Calculated properties

When gaseous IrO4 (name: iridium tetroxide) is calculated with binary-encounter-Bethe (BEB) theory on Hartree-Fock orbitals with an ωB97M-V threshold (remark: not checked against measurements; its ionization threshold is unsure), the Maxwellian electron-impact ionization rate coefficient at Te = 2 eV is 4.5e-17 m³/s and the Maxwellian electron-impact ionization rate coefficient at Te = 3 eV is 5.5e-16 m³/s.

When a Ga atom (bonded to 4 O and 1 H; to 4 O without the defect; 1.91 Å from the defect) at interstitial H (charge -1; as H on metal; nearest metals In at 1.8 Å, Ga at 1.9 Å, Ga at 2.3 Å, In at 2.6 Å and Ga at 3.7 Å) in In-Ga-Zn oxide (amorphous, 3:2:1 metal atomic ratio) is calculated with LAK on r²SCAN geometries (remark: such values missed their lab check; a learned potential made the glass; usually not the lowest form at this charge; includes a lasting rearrangement of the glass), the ⁷¹Ga C_Q is -10.0 MHz.

We ran r²SCAN on HSE06 geometries on a complex of a substitutional Sb impurity at the Si site and a substitutional P impurity at the Ge site in zinc-blende SiGe (an ordered alloy, charge +1, spin 1/2, about C3v symmetry, nucleus: Si with 4 Ge at 2.38 to 2.40 Å, 6.44 Å from the atom with the most spin, mean of 3 alike) (remark: rough, as it's sensitive to the k-mesh; the isotropic part lacks core polarization) and found that its ²⁹Si isotropic hyperfine coupling constant is -16.6 MHz and its anisotropic HF interaction constant b for ²⁹Si (defined by A∥ = a + 2b) is -1.23 MHz.

When atomic H adsorbed on Al-terminated γ-TiAl(110) precovered with 21.2 F per nm² (supercell area of 1.37 nm²) is calculated with rev-vdW-DF2 (remark: the surface itself rearranges; the layer rearranges into a lower form than its reference; an adsorbed state may be short-lived; may include a further rebuilding of the surface; the layer is metastable), the nearest-neighbour H_ads–Al_surf distance is 1.55 Å.

We ran r²SCAN ΔSCF on r²SCAN+rVV10 geometries on an O atom (bonded to C, and to Zn of the surface) of intact adsorbed HCOOH on fluorinated wurtzite ZnO(10-10) (F coverage 11.9 nm⁻²) (adsorbed at a surface density of 0.75 × 10¹⁴ per cm²) (remark: not checked against measurements; the surface is metastable, as it has a lower form; at best metastable, as a reacted form is lower) and found that its O 1s BE shift (reference: O attached to C in HCOOH vapor) is 0.32 eV, its O 1s CLS in the initial-state approximation, relative to O bonded to C in isolated HCOOH molecules is 2.06 eV and its screening contribution to the O 1s binding energy shift with respect to O bound to C in gaseous HCOOH is -1.74 eV.

We ran RPBE on I at an interstitial site in Ni [Fm-3m, cubic] (ferromagnetic, I takes a site of Ni and pushes that atom out, under 1 bar each of HI and H2, if no compound forms) (remark: not checked against measurements; the lowest interstitial has a host atom off its site, which may take a high barrier to reach; in the undisturbed crystal it would dissolve less, bind to vacancies more strongly and perhaps move faster; the small cell strains the interstitial, raising its energy) and found that its log10 of the equilibrium concentration of dissolved I in atoms per host atom at 100 °C is -96.6, its log10 of the equilibrium concentration of dissolved I in atoms per host atom at 400 °C is -55.1 and its log10 of the equilibrium concentration of dissolved I in atoms per host atom at 800 °C is -35.8.

We ran r²SCAN+rVV10 on the band of the W-F stretch of F bonded to Mo and W (mixed with the antisymmetric Mo-F stretch of F bonded to Mo and W; 3 modes per cell) at the reacting site after the step MoF6 → MoF5* + F* on bare tungsten (110) substrate (1.1 nm² surface cell) (remark: the product may have lower forms) and found that its bond length averaged over the stretching bonds is 2.110 Å, its axial component of the bond's Cartesian interatomic force constant is 6.7 eV/Å² and its assigned motion's contribution to the vibrational band is 61 %.

We ran r²SCAN+rVV10 on a zero-bias junction of w-Al0.67Sc0.33N(0001) with Ti-terminated TiN(111) on both sides (8 cation planes thick, ordered alloy with zigzag chains of the rarer cation, rock-salt TiN strained to fit the film, abrupt single-domain model, polarized from bottom to top, with one N vacancy in the layer of cation plane 3 from the bottom, one per 55 Å², neutral cell, planes counted from the interface that the polarization points away from) (remark: not checked against measurements; the electrode is strained by up to 5.6%) and found that its layer-resolved density of states at EF for cation layer 7 is 0.0055 per eV per cation and its layer-resolved density of states at EF for cation layer 8 is 0.019 per eV per cation.

We ran DFT (LDA) on AlN, layered hexagonal, buckling suppressed by constraint, cation-site dopants Mg (8.33%) and Zr (8.33%) (pinned to the wurtzite polymorph's (0001) surface mesh, biaxial in-plane strain of +3%, cation disorder from a single Al40Mg4Zr4N48 SQS) (remark: not checked against measurements) and found that its ΔE relative to the wurtzite film is 103.5 meV per formula unit.

When the etch step F2(g) → 2 F (together on the site's own Sn), with the surface's Si-Sn parted, and Si-F formed, and Sn-F parted (the first reaction of F2 near the Sn-Si dimer bond of (*Si)2(*SiF)SnF; Sn in place of the reacting Si atom) on Si(100)-(2×1), with one F on each dimer atom (1.18 nm² cell) is calculated with r²SCAN+rVV10 (remark: its k-points omit Γ, so the gap may be too wide), the slab HOMO energy vs. vacuum before the reaction step is -6.86 eV and the vacuum-referenced lowest unoccupied eigenvalue of the slab prior to the step is -5.47 eV.

We ran LAK on r²SCAN geometries on a Ga atom (bonded to 6 O at 1.92 to 2.13 Å) in non-crystalline InGaZnO4 formed by cooling at 3 kelvin per picosecond (quenched, defect-free, sample ID 6) (remark: such values missed their lab check; a learned potential made the glass) and found that its ⁷¹Ga C_Q is 13.8 MHz.

We ran rev-vdW-DF2 on the reaction MoCl4* → MoCl3* + Cl* on Si-terminated Mo3Si(110) precovered with 5.9 I per nm² (1.35 nm² cell) (remark: this method missed its lab check on clean surfaces' barriers) and found that its forward activation barrier from the adsorbed reactant is 0.88 eV and its apparent activation barrier, referenced to the gas-phase reactant is 0.50 eV.

When a C atom (in C4F5; bonded to 2 F and C) of reacted hexafluorobutadiene (split into F (on Hf) and C4F5 (on O)) on hydroxylated monoclinic HfO2(-111), with 2.3 terminal OH, 2.3 bridging OH and 2.3 H2O per nm² (coverage 0.76 per nm²) is calculated with r²SCAN on r²SCAN+rVV10 geometries (remark: other products may be lower; less sure, as electrons probably drifted into a level that the hole pulls down), the q_Bader(C) with the core hole (hole charge included) is 0.26 e and the ΔN_Bader of the adsorbate (core-hole state minus ground state, overestimates charge transfer) is 0.19.

When the reactant complex of the gas-phase insertion WOCl4 + SiHCl → WO(SiHCl2)Cl3 (singlet) is calculated with PBE0-D3(BJ)//ωB97X-D3(BJ) (remark: not checked against measurements), the relative enthalpy at 298 K (vs. separated reactants) is -80.5 kJ/mol.

When Pt at an interstitial site in zircon (ZrSiO4) (best-case growth conditions for incorporation, μ_Pt = 0 eV with the elemental standard state as zero) is calculated with r²SCAN with HSE06 band edges (remark: a lower state may be missing; not checked against measurements), the formation energy in the +2 charge state with the Fermi level at the valence band maximum is 0.48 eV, the formation energy in the +1 charge state with the Fermi level at the valence band maximum is 3.34 eV, the formation energy in the 0 charge state with the Fermi level at the valence band maximum is 6.26 eV, the formation energy in the -1 charge state with the Fermi level at the valence band maximum is 11.72 eV, the formation energy in the -2 charge state with the Fermi level at the valence band maximum is 16.11 eV and the formation energy in the -3 charge state with the Fermi level at the valence band maximum is 22.36 eV.

We ran DFT (r2SCAN) on a complex of a substitutional N impurity at the O site and a substitutional Mg impurity at the Hf site in HfZrO4 [Pc, monoclinic] (polar orthorhombic phase, Hf and Zr in alternate (001) planes, charge +3, at a 3-fold site of O, C1 symmetry, atom: the defect's N, with 2 O, 1 Hf and 1 Mg as neighbours) and found that its highest single-atom vibrational wavenumber with all other atoms frozen is 1040 cm⁻¹, its ν̃_E (intermediate-stiffness axis, all other atoms fixed) is 999 cm⁻¹ and its single-atom vibrational frequency in the softest direction with all other atoms frozen is 437 cm⁻¹.